Computed values

| compound | space group | case | theory | remark | result |
|---|---|---|---|---|---|
| (100) ThCr2Si2-type SrCo2Si2 surface | - | 5.8 Å thick | BLYP | - | electron work function 3.32 eV |
| zirconium aluminum oxide Zr3Al2O | P4132, No. 213 | (001) surface plane, 5.5 Å thick | HSE06 | doubtful: the gap is so narrow that the bands may be crossed or inverted | calculated minimum direct band gap 0.214 eV |
| SbSe2 | - | 2D sheet | PBEsol | - | electron work function 5.33 eV |
| hafnium nickel germanide Hf2NiGe2 | C2/m, No. 12 | - | HSE06 | - | calculated band-gap energy 0.00 eV |
| NaIrS2 | P-3m1 | (10-10) surface, 6.3 Å film | PBEsol | - | conduction band minimum below the vacuum level 4.81 eV |
| cadmium mercury oxide Cd2HgO3 | Imm2, No. 44 | - | HSE06 | - | effective mass of electrons 0.06 m_e |
| Mg3CdZn3O7 | Cm | neutral Zn vacancy (site 1 of 3), 28-atom cell, from the pure elements | HSE06 | doubtful: it includes the strain energy of another functional's geometry | formation enthalpy 6.89 eV |
| WSTe | R3m, No. 160 | 2D sheet, 1L | HISS | doubtful | effective mass of electrons 0.55 m_e |
| intermetallic IrPt2CuAl8 | C222, No. 21 | neutral vacancy on the Pt sublattice (next to 8 Al and 2 Ir), 36-site supercell | r2SCAN-L | - | mean density of states in a window of roughly ±0.4 eV centred on E_F 0.404 states/eV per atom |
| barium strontium tantalum oxide Ba3SrTa2O9 | P-3m1, No. 164 | Rb replacing Ba (12-fold site), x_Rb = 16.7% | HSE06 | - | calculated largest E_g near the Fermi energy 4.476 eV; calculated ε(lowest unoccupied) − ε(highest occupied) 0.000 eV; net μ_spin per cell 1 Bohr magnetons; largest local spin magnetic moment μ_spin 0.117 Bohr magnetons |
| Cu3Au-type MgPt3 | - | - | MS2 | - | mean density of states in a window of roughly ±0.4 eV centred on E_F 0.718 states/eV per atom |
| (100) Ba2PdPH surface | P21/m, No. 11 | 13.0 Å thick | r²SCAN | - | ionization potential (IP) 1.65 eV |
| YRu2Ge2 | I4/mmm | As substituting for Ge, 1 in 10 | r²SCAN | - | cell length a 4.234 Å; unit-cell parameter c 9.826 Å; mean distance between the dopant and its 5 nearest neighbours 2.437 Å; atomic volume change ΔΩ/Ω_0 -0.134 % |
| Zr7TiN8 | P4/mmm | neutral N vacancy (site 3 of 4), 32-atom cell, from the pure elements | PBEsol | - | formation enthalpy 3.13 eV |
| intermetallic Zr5Pb3 | P63/mcm, No. 193 | Mg replacing Pb, substituted fraction x = 1/12 | LDA | - | mean density of states in a window of roughly ±0.4 eV centred on E_F 0.759 states/eV per atom |
| rhodium germanide Rh3Ge2 | P-3m1, No. 164 | Al replacing Ge, substituted fraction x = 1/12 | PBEsol | - | ΔE_sub -0.38 eV |